Calculated properties

| formula | space group | method | remark | energy of formation [eV per atom] |
|---|---|---|---|---|
| BaGa<sub>2</sub>Se<sub>4</sub> | I4/m | MACE-MPA-0 (machine-learned potential) | - | -1.05 |
| InGaBAs3 | Imm2 | LDA | - | 0.04 |
| Zn<sub>2</sub>BC<sub>2</sub> | I4/mmm | optB88-vdW | - | 0.62 |
| TaTi<sub>2</sub>MoCo<sub>2</sub> | Fmm2 | PBEsol | - | -0.25 |
| Ba<sub>2</sub>WAlO<sub>6</sub> | Fm-3m | r²SCAN | - | -2.91 |
| Na<sub>2</sub>CdZrO<sub>4</sub> | I-4 | optB86b-vdW | doubtful: it includes the strain energy of another functional's geometry | -2.22 |
| InAsO<sub>2</sub> | R-3m | HSE06 | - | -0.99 |
| TaHfRu6 | P4/mmm | r²SCAN | - | -0.20 |
| CsKLiSb | R3m | PBEsol | - | -0.43 |
| MgLaY | Cmcm | rev-vdW-DF2 | doubtful: it includes the strain energy of another functional's geometry | -0.04 |
| Nb<sub>2</sub>Ir<sub>3</sub> | Immm | PBEsol | - | -0.47 |
| Y<sub>3</sub>TiO | Pm-3m | PBEsol | - | -1.08 |
| Ta<sub>2</sub>V<sub>4</sub>CN<sub>2</sub> | C2 | r²SCAN+SOC | - | -0.89 |
| Ta<sub>2</sub>ZrCN<sub>2</sub> | P3m1 | PBEsol | - | -1.16 |
| SrBiAsO6 | P312 | PBEsol | - | -1.62 |
| W<sub>2</sub>MnRu | Fm-3m | r²SCAN | - | 0.30 |